LAK on r2SCAN geometries predicts that a Ga atom (bonded to 4 O; to 5 O without the defect; 2.27 Å from the defect) at an O vacancy (charge +2; the missing O was bonded to 2 In and 2 Ga; nearest metals Ga at 2.3 Å, In at 2.3 Å, Ga at 2.6 Å, In at 2.6 Å and In at 3.4 Å) in a-InGaZnO (In:Ga:Zn = 4:2:3) (remark: such values missed their lab check; a learned potential made the glass; the sign means little, as η is near 1) has a quadrupole coupling C_Q of ⁷¹Ga of 9.6 MHz.
transition-state theory on rev-vdW-DF2//r2SCAN+rVV10 predicts that HfCl4 adsorbed on a full inhibitor layer of (dimethylamino)trimethylsilane (bound by SiMe3(NMe2) + H* → SiC3H9* + C2H7N; 2.5 per nm²), less one molecule per cell, on native-oxide model for ruthenium consisting of a disordered RuO2 layer on Ru(0001) with 3.8 OH per square nanometre (1.57 nm² cell) (remark: not checked against measurements; its electronic state is in doubt; one patch of a glass that a learned potential made; with estimated vibrations) has a Arrhenius activation energy of molecular desorption (250 °C) of 2.04 eV, a log10 of the rate constant of molecular desorption in s⁻¹ (150 °C) of -5.5, a log10 of the rate constant of molecular desorption in s⁻¹ (250 °C) of -0.9 and a log10 of the rate constant of molecular desorption in s⁻¹ (350 °C) of 2.2.
HSE06-D3(BJ)//r2SCAN+rVV10 gives the reaction O-H* + butanal → O-(butanal·H)* on amorphous MoO3 surface bearing 4.1 OH groups per square nanometer, a model of the native oxide on Mo metal (1.46 nm² cell) (remark: not checked against measurements; one patch of a glass that a learned potential made) a reaction energy (from the separated reactants to the adsorbed products, with the surface annealed) of -1.18 eV.
r2SCAN+rVV10 with HSE06 band edges predicts that a C-for-Te substitution (CTe) in zinc-blende ZnTe (remark: a further charge may be stable) has a highest stable charge of 0.00 e and a lowest stable charge of -2 e.
HISS gives the F_O defect in a-In-Ga-Zn-O with a cation ratio of In:Ga:Zn = 10:1:1 (at an O site originally bonded to In at 2.09 Å, In at 2.15 Å, In at 2.26 Å, In at 2.42 Å, Fermi level at the conduction band minimum, against ½F2 and ½O2) (remark: a learned potential made the glass; not checked against measurements; one site in one model) a formation energy (charge +1) of -1.09 eV and a formation energy (charge -1) of 1.20 eV.
ωB97M-V/C-PCM//B3LYP-D4 predicts that Si–N bond cleavage by F⁻ in the silicon nitride cluster model Si(NH2)(OH)2-NHSiH3 in aqueous solution (3 further explicit waters, etchant at 1 mol/L, associative path) (remark: this method missed its lab check) has a Gibbs energy of the reactant complex relative to the separated reactants (25 °C) of 14.9 kJ/mol, a Gibbs energy of the first transition state relative to the separated reactants (Si-F forms, 25 °C) of 43.6 kJ/mol, a Gibbs energy of the first intermediate relative to the separated reactants (adduct, 25 °C) of 26.9 kJ/mol, a Gibbs energy of the second transition state relative to the separated reactants (H transfer, 25 °C) of 66.7 kJ/mol, a Gibbs energy of the second intermediate relative to the separated reactants (adduct, 25 °C) of 60.5 kJ/mol and a Gibbs energy of the third transition state relative to the separated reactants (H transfer, 25 °C) of 62.9 kJ/mol.
r2SCAN+rVV10 gives EtCOOH adsorbed on amorphous Al2O3 with 7.2 OH per nm² (coverage 0.90 per nm², intact) (remark: one small patch, and a learned potential made the glass; the surface is metastable, as it has a lower form) a deformation energy of the surface of 0.83 eV, a deformation energy of the adsorbate of 0.39 eV, an interaction energy of the deformed adsorbate and surface of -2.70 eV and a nonlocal dispersion term of the adsorption energy of -0.27 eV.
r2SCAN+rVV10//rev-vdW-DF2 predicts that NH3* on the Mo/N-terminated β-Mo2N(001) surface (remark: the same calculation in rev-vdW-DF2 missed its lab check on binding energies; the program warned about an electronic state) has a harmonic free energy of adsorption at 10 Pa (200 °C) of -0.23 eV, a harmonic free energy of adsorption at 10 Pa (300 °C) of -0.01 eV and a harmonic free energy of adsorption at 10 Pa (400 °C) of 0.20 eV.
rev-vdW-DF2 gives I atom transfer from adsorbed Al(CH3O)I2 to the Al-terminated Al3Ta(110) surface, leaving Al(CH3O)I* a Al-I distance in the transition state (breaking bond) of 5.00 Å, a magnitude of the transition state's imaginary frequency (rigid slab) of 17 cm-1, a net Bader charge on the adsorbate in the transition state of -1.06 e and a zero-point correction to the forward barrier of -0.01 eV.
PBE0-D3(BJ)//ωB97X-D3(BJ) predicts that the gas-phase dissociative electron attachment e⁻ + CoH(chd) → CoH⁻ + chd (chd: 1,3-cyclohexadiene) (remark: not checked against measurements; a ground state's spin is unsure) has a thermochemical threshold energy at 0 K of 1.08 eV.
HSE gives a B-for-Ga substitution neighboring a N interstitial (B_Ga–N_i) in hexagonal GaN (charge +1, spin 1, about Cs symmetry, nucleus: N with 4 Ga at 1.89 to 1.94 Å, 2.77 Å from the atom with the most spin) a net p spin on the atom (in its PAW sphere) of 0.030 electrons.
r2SCAN+rVV10 gives a Si-for-P substitution (SiP) in cubic ordered InAs0.25P0.75 (space group P-43m, cubic) (an ordered alloy) a Bader charge of the Si atom (defect charge 0) of -0.41 e and a Bader charge of the Si atom (defect charge -1) of -0.45 e.
rev-vdW-DF2 predicts that a parallel bilayer of MgCl2 on H-MoTe2 in AbA AbC stacking (sites lettered from the bottom, anions in capitals, strained to a common lattice) (remark: not checked against measurements) has an electrostatic potential step (vacuum above minus below) of 104.2 mV.
GGA-PBEsol gives adsorbed O* on the (111) facet of cubic Cu (space group Fm-3m, cubic) (unreconstructed, with the A step (close-packed, with a square microfacet), on the vicinal (557) surface with terraces 12.4 Å wide, one O per 7.6 Å of step, with O at the step, in an fcc hollow, bonded to 2 Cu of the step's foot and 1 Cu of the terrace) a height above the unrelaxed step edge of -0.78 Å, an offset from the unrelaxed step edge towards the lower terrace of 2.08 Å and a shortest O-Cu distance of 1.92 Å.
scalar-relativistic MP2 predicts that a neutral Li atom interacting with a neutral Ar atom in vacuum (lowest electronic state found, head-on collision, by centre-of-mass energy) (remark: not checked against measurements) has a distance of closest approach (at 1 eV) of 1.824 Å, a distance of closest approach (at 3 eV) of 1.543 Å, a distance of closest approach (at 10 eV) of 1.246 Å, a distance of closest approach (at 30 eV) of 0.961 Å, a distance of closest approach (at 100 eV) of 0.625 Å and a distance of closest approach (at 300 eV) of 0.4128 Å.
r2SCAN-D4//PBE0-D3(BJ) predicts that the gas-phase reaction GeH3(NHtBu) → GeH2 + tBuNH2 (remark: not checked against measurements) has an activation enthalpy at 298 K (one step) of 205.5 kJ/mol.